DFT results

At the transition-state theory on r²SCAN+rVV10 level, the reaction O-W(NtBu)2(NMe2)* + H2O → O-W(NtBu)2(OH)* + HNMe2 (co-reactant's ligand exchange; following O-H* + W(NtBu)2(NMe2)2 → O-W(NtBu)2(NMe2)* + HNMe2; the grafted W is bonded to one O of the surface) on α-cristobalite SiO2(101) surface with a single-silanol density of 4.9 nm⁻² (slab model with a 1.63 nm² lateral cell) (remark: this method missed its lab check on barriers; the products lie above the transition state) shows a log10 of the reaction rate per free site in s⁻¹ from the gas at 1 Torr and 100 °C of 4.2, a log10 of the reaction rate per free site in s⁻¹ from the gas at 1 Torr and 200 °C of 3.5, a log10 of the reaction rate per free site in s⁻¹ from the gas at 1 Torr and 300 °C of 3.1, a log10 of the reaction rate per free site in s⁻¹ from the gas at 1 Torr and 400 °C of 2.8, a log10[k(100 °C)/s⁻¹], starting from the adsorbed state of 5.7 and a log10[k(200 °C)/s⁻¹], starting from the adsorbed state of 7.0.
At the transition-state theory on RPBE//r²SCAN+rVV10 level, the reaction C2H4(g) → C2H4* (addition to dangling bonds; one C atom bonds to each site) at the two atoms of one dimer (bare Si and bare Si) on clean (001) surface of silicon with 2×1 periodicity (slab model with a 2.36 nm² lateral cell) (remark: r2SCAN+rVV10 missed its lab check on barriers) shows a log10 of the reaction rate per free site in s⁻¹ from the gas at 1 Torr and 800 °C of 2.2 and a log10 of the reaction rate per free site in s⁻¹ from the gas at 1 Torr and 1000 °C of 2.2.
According to transition-state theory on r²SCAN+rVV10, the etch step (*GeH)(*Si)2SiH + HF(g) → (*GeH)(*Si)SiHF + *SiH (HF breaking the Si-Si back bond) on H-covered Si0.5Ge0.5(100) surface (2×1, 1 H on each dimer atom) (reacting Si initially bonded to H (1.49 Å), Si (2.35 Å), Si (2.36 Å) and Ge (2.46 Å), breaking the 2.36 Å bond, cell area 1.22 nm²) (remark: this method missed its lab check on barriers; one random arrangement of the alloy) has a log10 of the reaction rate per free site in s⁻¹ from the gas phase at 1 Torr and 25 °C of -18.0, a log10 of the reaction rate per free site in s⁻¹ from the gas phase at 1 Torr and 250 °C of -8.8, a log10 of the reaction rate per free site in s⁻¹ from the gas phase at 1 Torr and 600 °C of -3.8, a log base 10 of the per-second reaction rate constant of the adsorbed species at 25 °C of -12.7 and a log base 10 of the per-second reaction rate constant of the adsorbed species at 250 °C of -2.1.